First-principles data

MoNb5 [Cmmm]
functional: r2SCAN
ρλ product along the least favorable axis: 6.57 ×10⁻¹⁶ Ω m²

Ca2Ni3GaGe4 [P-4m2]
functional: r2SCAN
ρλ product along the least favorable axis: 19.5 ×10⁻¹⁶ Ω m²

As2LaNi [P4/nmm]
functional: r2SCAN
ρλ product along the least favorable axis: 48.8 ×10⁻¹⁶ Ω m²

Fe8YZr3 [R3m]
functional: r2SCAN
ρλ product along the least favorable axis: 18.3 ×10⁻¹⁶ Ω m²
spin polarization of the current: 15 %

PdTi2V [P4/mmm]
functional: r2SCAN
ρλ product along the least favorable axis: 20.6 ×10⁻¹⁶ Ω m²

CuF12Li6 [R-3]
functional: r2SCAN
ρλ product along the least favorable axis: 105 ×10⁻¹⁶ Ω m²
spin polarization of the current: -100 %

CaIn4 [C2/m]
functional: r2SCAN
ρλ product along the least favorable axis: 40.0 ×10⁻¹⁶ Ω m²

BaIn9Mg3 [C2/m]
functional: r2SCAN
ρλ product along the least favorable axis: 16.6 ×10⁻¹⁶ Ω m²

Al2CrCu [P4/mmm]
functional: r2SCAN
ρλ product along the least favorable axis: 17.7 ×10⁻¹⁶ Ω m²

In2RuY [Cmcm]
functional: r2SCAN
ρλ product along the least favorable axis: 25.0 ×10⁻¹⁶ Ω m²

AlCu3Sc2 [P6_3/mmc]
functional: r2SCAN
ρλ product along the least favorable axis: 14.1 ×10⁻¹⁶ Ω m²

Ag3MoBr6Cl2 [C2/m]
functional: r2SCAN+U+rVV10
ρλ product along the least favorable axis: 66.5 ×10⁻¹⁶ Ω m²
spin polarization of the current: 41 %